WC-type NbN (P-6m2), Sn substituting for Nb, 1 in 18 by vdW-DF2 → density of states within about 0.4 eV of the Fermi level 0.278 states/eV per atom
TiHf2C2N (No. 156), phosphorus on the carbon site (next to 3 Hf and 3 Ti), 1-in-8 replacement by r²SCAN+SOC → density of states within about 0.4 eV of the Fermi level 0.271 states/eV per atom
reidite (ZrSiO4) (I41/a), Cr substituting for Si, 1 in 8 by DFT-PBEsol → substitution energy 3.38 eV
K2TiWN4 (No. 82), neutral nitrogen vacancy, periodic cell with 40 atoms by DFT-PBEsol → net spin moment of the cell 0.979 μB, largest spin moment on one atom 0.127 μB
AgCd2GaSe4 (I-42m), (100) surface, 6.0 Å film by MACE-MPA-0 (machine-learned potential) → surface energy 0.46 J/m²
YMn2B2 (No. 139) by DFT-r2SCAN → density of states within about 0.4 eV of the Fermi level 0.449 states/eV per atom, spin polarisation near the Fermi level -18.12 %, largest spin moment on one atom 2.207 μB
scheelite-type SrMoO4 by DD-r²SCANH → calculated widest gap near the Fermi level 6.641 eV, calculated gap between filled and empty levels 6.641 eV
(010) BaCa3Ge2 surface (No. 26), slab thickness = 9.0 Å by HISS+SOC (remark: doubtful: it includes the strain energy of another functional's geometry) → surface energy 0.64 J/m²
Pt2Au (No. 164) by rVV10+SOC → formation energy 0.03 eV per atom
(010) K2CuNbSe4 surface (No. 70), slab thickness = 6.7 Å by BEEF-vdW → electron affinity 3.19 eV
NbWV2S8 (No. 25), neutral native niobium interstitial, 24-atom cell, chemical potentials of the pure elements by rVV10 → formation energy -1.62 eV
(100) BaMg2Ge2 surface (No. 139), slab thickness = 6.9 Å by DFT-HSE06 → work function 3.54 eV
VCoSi (No. 186) by DFT-PBEsol → formation energy -0.57 eV per atom
Rh3Pb2S2 (No. 166), antimony on the lead site (6-fold site), 1-in-8 replacement by DFT-r2SCAN → lattice constant a 5.782 Å, lattice constant c 13.73 Å, mean distance from the doped site to its 6 nearest neighbours 2.710 Å, change in volume per atom -0.455 %
Fe3Co2Ni7 (No. 38) by DFT-r2SCAN → density of states within about 0.4 eV of the Fermi level 0.564 states/eV per atom, spin polarisation near the Fermi level -48.98 %, largest spin moment on one atom 3.124 μB
Co3Ni2O8 (C2/m), neutral O vacancy (next to 3 Co), 26-atom cell by DFT-r2SCAN (remark: doubtful) → density of states within about 0.4 eV of the Fermi level 0.452 states/eV per atom, spin polarisation near the Fermi level 7.45 %, net spin moment of the cell 10.24 μB, largest spin moment on one atom 1.591 μB
HfNi2ZnAl4 (No. 139) by GAM → density of states within about 0.4 eV of the Fermi level 0.376 states/eV per atom
(11-20) RbCrVCl6 surface (No. 149), slab thickness = 6.2 Å by DFT-HSE06 → calculated band gap 2.32 eV
(100) Ni7As2Te surface (No. 139), slab thickness = 7.6 Å by DFT (LDA) → work function 4.79 eV
tetragonal SrRuO3 (No. 140), iridium on the ruthenium site, 1-in-8 replacement by DFT-PBEsol → density of states within about 0.4 eV of the Fermi level 0.582 states/eV per atom, spin polarisation near the Fermi level -15.26 %, net spin moment of the cell 11.33 μB, largest spin moment on one atom 0.944 μB
Sc2Pt4AlSi (Amm2), (010) surface, 5.3 Å film by DFT-r2SCAN (remark: doubtful) → density of states within about 0.2 eV of the Fermi level 0.538 states/eV per atom
(110) Sc8AgGa2 surface (No. 12), slab thickness = 8.9 Å by DFT-PBEsol → density of states within about 0.2 eV of the Fermi level 1.450 states/eV per atom
(001) TiVSn surface (No. 139), slab thickness = 21.4 Å by DFT-PBEsol → density of states within about 0.2 eV of the Fermi level 0.697 states/eV per atom
La4CoTe2 (I4/mmm), (100) surface, 7.3 Å film by r²SCAN+rVV10 → density of states within about 0.2 eV of the Fermi level 0.935 states/eV per atom
Ti4FeRh (P4/mmm), (110) surface, 8.5 Å film by DFT-HSE06 → work function 4.25 eV
LaLuRh5B4 (No. 42) by MS-PBEl (remark: doubtful: it includes the strain energy of another functional's geometry) → energy of mixing from La2Rh5B4 and Lu2Rh5B4 in the Fmmm structure 16.02 meV/atom
MgSc3Ru2 (P4/mmm), (110) surface, 9.1 Å film by DFT-HSE06 (remark: doubtful) → density of states within about 0.2 eV of the Fermi level 0.586 states/eV per atom
PtAuAg10 (No. 8) by EAM (force field) → volume 16.8 Å³ per atom
Al8As5Sb3 (No. 1), germanium on the antimony site (site 3 of 3), 1-in-6 replacement by SevenNet-l3i5 (machine-learned potential) → substitution energy 0.22 eV
Pt12GaSn3 (No. 123), neutral gallium on the platinum site (site 3 of 5), periodic cell with 32 atoms by DFT-r2SCAN → density of states within about 0.4 eV of the Fermi level 0.330 states/eV per atom
YAu2 (No. 139), zinc on the gold site, 1-in-18 replacement by DFT-r2SCAN → density of states within about 0.4 eV of the Fermi level 0.352 states/eV per atom
BiAs3S6 (No. 11), nanosheet, 1 layer thick by DFT (LDA) → ionization energy 5.26 eV